Computed values

Q: What does transition-state theory on rev-vdW-DF2//r2SCAN+rVV10 give for the reaction SiH2Cl2(g) → SiHCl2* + H* (dissociative adsorption) at two bonded surface atoms (bare Ge and bare Ge) on otherwise H-passivated Si(110) surface (1.25 nm² simulation cell) (remark: r2SCAN+rVV10 missed its lab check on barriers)?
A: The log10 of the rate constant of crossing the barrier in s⁻¹ (from the adsorbed state, 800 °C) is 8.1 and the log10 of the rate constant of crossing the barrier in s⁻¹ (from the adsorbed state, 1000 °C) is 8.7.

Q: What does transition-state theory on HSE06-D3(BJ)//r2SCAN+rVV10 with a ωB97M-V cluster correction give for the reaction C2H4(g) → C2H4* (addition to dangling bonds; one C atom bonds to each site) at the two atoms of one dimer (bare Si and bare Si) on otherwise H-covered Si(001) with a (2×1) reconstruction (2.36 nm² simulation cell) (remark: r2SCAN+rVV10 missed its lab check on barriers)?
A: The log10 of the rate constant of crossing the barrier in s⁻¹ (from the adsorbed state, 800 °C) is 11.4 and the log10 of the rate constant of crossing the barrier in s⁻¹ (from the adsorbed state, 1000 °C) is 11.6.

Task: estimate the transition-state theory on rev-vdW-DF2//r2SCAN+rVV10 result for the etch step (*O)3Si(CH3) + HF(g) + NH3(g) → (*O)3SiF + CH4(g) + NH3(g) (HF replacing CH3, with NH3 as the proton's relay) on amorphous SiO2 with 4.1 Si-CH3 per nm² (at the Si that starts bonded to O at 1.62, O at 1.64, O at 1.67 and C at 1.85 Å, whose 1.85 Å bond breaks, 1.45 nm² cell) (remark: r2SCAN+rVV10 missed its lab check on barriers; a lower path may exist; may include the release of crowding strain; one patch of a glass that a learned potential made; one site of one small amorphous model).
Answer: log10 of the rate constant of crossing the barrier in s⁻¹ (from the adsorbed state, 25 °C) -23.6, log10 of the rate constant of crossing the barrier in s⁻¹ (from the adsorbed state, 250 °C) -8.7 and log10 of the rate constant of crossing the barrier in s⁻¹ (from the adsorbed state, 600 °C) -0.8

Q: What does transition-state theory on r2SCAN+rVV10 give for the reaction SiH3* + H* → SiH2* + H2(g) (elimination from an adsorbed fragment; the group's H leaves with the other site's H, and its Si atom bonds to that site) at two neighbouring atoms of a step's edge (C-SiH3 and C-H) on 4H-SiC(0001) with single-bilayer steps and hydrogen passivation everywhere but the reaction site (2.62 nm² simulation cell) (remark: not checked against measurements)?
A: The log10 of the rate constant of crossing the barrier in s⁻¹ (from the start of the path, 1100 °C) is 1.4, the log10 of the rate constant of crossing the barrier in s⁻¹ (from the start of the path, 1350 °C) is 3.3 and the log10 of the rate constant of crossing the barrier in s⁻¹ (from the start of the path, 1600 °C) is 4.7.

Task: estimate the transition-state theory on HSE06-D3(BJ)//r2SCAN+rVV10 result for the reaction N-HfCl(NH2)2* + NH3 → N-Hf(NH2)3* + HCl (co-reactant's ligand exchange; following N-H* + HfCl4 → N-HfCl3* + HCl and then N-HfCl3* + NH3 → N-HfCl2(NH2)* + HCl and then N-HfCl2(NH2)* + NH3 → N-HfCl(NH2)2* + HCl; the grafted Hf is bonded to one N and three NH2 of the surface) on β-Si₃N₄(0001) substrate with reactive-site densities of 6.0 NH₂/nm² and 6.0 NH/nm² (1.50 nm² simulation cell) (remark: r2SCAN+rVV10 missed its lab check on barriers; the products lie above the transition state).
Answer: log10 of the rate constant of crossing the barrier in s⁻¹ (from the adsorbed state, 300 °C) 3.8 and log10 of the rate constant of crossing the barrier in s⁻¹ (from the adsorbed state, 400 °C) 5.0

Task: estimate the transition-state theory on rev-vdW-DF2//r2SCAN+rVV10 result for the reaction MoO2Cl* → MoO2* + Cl* (further dissociation; following MoO2Cl2 → MoO2Cl* + Cl*; the grafted Mo is bonded to three Ir of the surface) on bare Ir(111) (1.02 nm² cell) (remark: not checked against measurements).
Answer: log10 of the rate constant of crossing the barrier in s⁻¹ (100 °C) 4.2, log10 of the rate constant of crossing the barrier in s⁻¹ (200 °C) 6.0, log10 of the rate constant of crossing the barrier in s⁻¹ (300 °C) 7.1 and log10 of the rate constant of crossing the barrier in s⁻¹ (400 °C) 8.0

Task: estimate the transition-state theory on HSE06-D3(BJ)//r2SCAN+rVV10 result for the reaction H* + H* → H2(g) (recombinative desorption) at the two atoms of one dimer (Ge-H and Ge-H) on H-covered Ge(001)-2×1, strained by +1.5% in its plane (2.64 nm² simulation cell) (remark: r2SCAN+rVV10 missed its lab check on barriers).
Answer: log10 of the rate constant of crossing the barrier in s⁻¹ (300 °C) -4.4, log10 of the rate constant of crossing the barrier in s⁻¹ (400 °C) -1.7 and log10 of the rate constant of crossing the barrier in s⁻¹ (500 °C) 0.3

Q: What does transition-state theory on ωB97M-V//r2SCAN+rVV10 give for the reaction O-H* + GaMe3 → O-GaMe2* + CH4 (first ligand exchange) on hydroxylated monoclinic ZrO2(-111), with 2.3 terminal OH, 2.3 bridging OH and 2.3 H2O per nm² (1.33 nm² simulation cell) (remark: r2SCAN+rVV10 missed its lab check on barriers; other bonds change too)?
A: The log10 of the rate constant of crossing the barrier in s⁻¹ (from the adsorbed state, 100 °C) is 2.2, the log10 of the rate constant of crossing the barrier in s⁻¹ (from the adsorbed state, 200 °C) is 4.5, the log10 of the rate constant of crossing the barrier in s⁻¹ (from the adsorbed state, 300 °C) is 6.0 and the log10 of the rate constant of crossing the barrier in s⁻¹ (from the adsorbed state, 400 °C) is 7.0.

Task: estimate the transition-state theory on RPBE//r2SCAN+rVV10 result for the reaction PH3(g) → PH2* + H* (dissociative adsorption) at the two atoms of one dimer (bare Ge and bare Ge) on clean 2×1 surface of pseudomorphic Si₀.₇₅Ge₀.₂₅(001) with the Si in-plane lattice parameter (in-plane strain −1.0%) (2.36 nm² simulation cell) (remark: r2SCAN+rVV10 missed its lab check on barriers; one random arrangement of the alloy; the adsorbed state is at another site).
Answer: log10 of the rate constant of crossing the barrier in s⁻¹ (from the adsorbed state, 400 °C) 4.8, log10 of the rate constant of crossing the barrier in s⁻¹ (from the adsorbed state, 600 °C) 6.5, log10 of the rate constant of crossing the barrier in s⁻¹ (from the adsorbed state, 800 °C) 7.6 and log10 of the rate constant of crossing the barrier in s⁻¹ (from the adsorbed state, 1000 °C) 8.4